At the r²SCAN level, the chalcopyrite As2BeSi(101) surface shows a surface energy per unit area of 1.07 J/m2.

According to r²SCAN, the MoNZr(001) surface [P4/nmm, No. 129] has a surface energy per unit area of 1.48 J/m2.

According to r²SCAN, the (110) surface of Zr5Si4 [P41212] has a surface energy per unit area of 1.94 J/m2.

According to r²SCAN, the SSe3Ti3(12-31) surface [P6_3/m, No. 176] has a surface energy per unit area of 0.77 J/m2.

At the r²SCAN level, the Ba15F24MnO4(201) surface [Cm, No. 8] shows a surface energy per unit area of 0.37 J/m2.

At the r²SCAN+U level, the (221) surface of Li2FeAlO4 [C2221] (remark: may be polar) shows a surface energy per unit area of 1.41 J/m2.

According to r²SCAN, the (21-30) surface of Nb2MnFe3 [P63/mmc] has a surface energy per unit area of 2.67 J/m2.

According to r²SCAN, the (112) surface of CuAlCl4 [P-42c] has a surface energy per unit area of 0.12 J/m2.

According to r²SCAN, the Be7Cd8MgP32Sn16(121) surface [P-4, No. 81] (remark: perhaps lowered by a distortion) has a surface energy per unit area of 0.86 J/m2.

At the r²SCAN level, the BrClLi2(001) surface [P4/mmm, No. 123] shows a surface energy per unit area of 0.17 J/m2.

According to r²SCAN, the IrMoTa2(111) surface [Fm-3m, No. 225] has a surface energy per unit area of 3.04 J/m2.

At the r²SCAN+rVV10 level, the Ga2GeS(102) surface [I-42d, No. 122] shows a surface energy per unit area of 0.85 J/m2.

At the r²SCAN level, the AlLiSe4Zn2(001) surface [I-42m, No. 121] shows a surface energy per unit area of 0.55 J/m2.

At the r²SCAN+rVV10 level, the (101) surface of CuIn2Se4 [I-4] shows a surface energy per unit area of 0.51 J/m2.

At the r²SCAN level, the cubic Hf3N4(211) surface [I-43d, No. 220] (remark: may be polar) shows a surface energy per unit area of 2.21 J/m2.

According to r²SCAN, the As2CePd2(105) surface [I4/mmm, No. 139] has a surface energy per unit area of 0.83 J/m2.